According to SevenNet-0 (machine-learned potential), a (11-20)-oriented surface of Au<sub>3</sub>Cu (R-3m) (film 4.3 angstroms in thickness) has a surface formation energy of 1.04 J/m².